Calculated properties

Compound; Symmetry; System; Theory; Remark; Result; measured
Cu3 Po4 Ta1; P3m1, No. 156; -; DFT (r2SCAN); the magnetic order is undecided; "largest atomic moment 0.29 μB; magnetisation 0.02 T; size of the spin polarisation at Fermi level 18 %; lead of parallel spins over the best other order 0.0 meV per magnetic atom"; -
H1 Mg1 Pt1; P-6m2, No. 187; -; r²SCAN+rVV10; -; calculated band gap 0.00 eV; -
Ag3PS4; Pmn21; gap: own, wavelength: 193, period: 100, width: 30, height: 150; Meep, on r²SCAN+rVV10; -; "wire-grid extinction ratio at 193 nm 34.3 dB; wire-grid transmittance at 193 nm 26 %"; -
H10 Mg2 Zr3; R-3m, No. 166; -; DFT-PBEsol; -; volume 8.8 Å³/atom; -
Cl2 Ni1 Se4 W2; P-3m1, No. 164; -; r²SCAN+rVV10; -; formation energy -0.78 eV/atom; -
Ag4 Al3 As8 In1 K8; P222, No. 16; -; r²SCAN+rVV10; -; "shear modulus 18 GPa; Young's modulus 45 GPa"; -
aluminium perrhenate (AlRe3O12); R3m, No. 160; -; r²SCANh; without LO-TO splitting; highest zone-center phonon frequency 1064 cm-1; -
aluminium nitride (AlN); F-43m, No. 216; temperature: 300, grain: 20; DFT-PBEsol; -; lattice thermal conductivity along c at 300 K by the Boltzmann equation in PBEsol 288.81 W/(m K); AlN (P63mc): thermal conductivity = 285 W/(m K) (300 K)
Br3 Hf2 I1 Mg2 Te4; P3m1, No. 156; -; r²SCAN+rVV10; without spin-orbit coupling; calculated band gap 0.00 eV; -
K5Te; Pmmn; (021) surface; DFT (r2SCAN); perhaps lowered by a distortion; surface energy 0.10 J/m2; -
Na2Ba3ZrP2O8F6; R-3; -; a learned potential, on a structure that the potential relaxed and DFT didn't; -; "volume by a learned potential, on a structure that it relaxed and DFT didn't 15.98 Å³ per atom; formation energy by a learned potential, on a structure that it relaxed and DFT didn't -3.344 eV per atom; energy above rivals by a learned potential, on a structure that it relaxed and DFT didn't 90 meV per atom"; -
Al2 As4 Mg1 Si1; I-4, No. 82; -; hybrid DFT (HSE06); -; calculated band gap 1.83 eV; -
K3 Na1 O12 Ta4; R3m, No. 160; -; DFT (r2SCAN); -; electronic permittivity by r2SCAN 4.81; -
AgBiHfTiO6; R3; -; hybrid DFT (HSE06); -; calculated band gap 4.20 eV; -
Cs2 Li2 O4 Sn1(010) slab; P-1, No. 2; -; DFT (r2SCAN); -; ionization energy 4.09 eV; -
Cu4 S1 Se5(101) slab; Pmmn, No. 59; -; DFT (r2SCAN); -; work function 5.46 eV; -